When SrHfF$_{4}$ (I4/mcm, #140) is calculated with r²SCAN, the formation energy is -3.47 eV per atom.

We ran r²SCAN+rVV10 on Cs$_{3}$NiO$_{4}$ (P2$_{1}$/m, #11) and found that its volume is 22.3 Å³ per atom.

We ran r²SCAN on LiCoCrF$_{6}$ (P4$_{2}$nm, #102) and found that its volume is 10.8 Å³ per atom.

We ran r²SCAN on Co$_{2}$Al$_{3}$ (P-3m1, #164) and found that its magnetic moment is 0.20 μB per atom.

When Eu$_{2}$CoSi$_{2}$O$_{7}$ (P-42$_{1}$m, #113) is calculated with r²SCAN+U, the largest atomic moment is 6.76 μB, the magnetisation is 0.78 T and the lead of parallel spins over the best other order is -22 meV per magnetic atom.

When B19 TiPt (Pmma) is calculated with r²SCAN, the density is 13.07 g/cm³.

When cesium strontium fluoride (Im-3, #204) is calculated with HSE, the calculated band gap is 8.45 eV.

When Gd$_{3}$Mn$_{3}$Cl (P-6m2, #187) is calculated with GGA-PBE, the largest atomic moment is 7.16 μB, the magnetisation is 1.55 T and the size of the spin polarisation at Fermi level is 29 %.

When Cs2PbBr4 (I4/mmm) is calculated with r²SCAN+rVV10, the magnetic moment is 0.00 μB per atom.

We ran r²SCAN on zircon-type lutetium orthovanadate (I4$_{1}$/amd, #141) and found that its density is 6.29 g/cm³, its energy above competing phases is -202 meV/atom and its cohesive energy is 6.64 eV/atom. When it is measured, the density is 6.23 g/cm³ (zircon type).

When CsAg$_{2}$F$_{7}$ (Cmce, #64) is calculated with r²SCAN, the volume is 16.4 Å³ per atom.

We ran GGA-PBEsol on Ag$_{2}$AuIn$_{6}$ (I4/mmm, #139) and found that its formation energy is -0.11 eV per atom.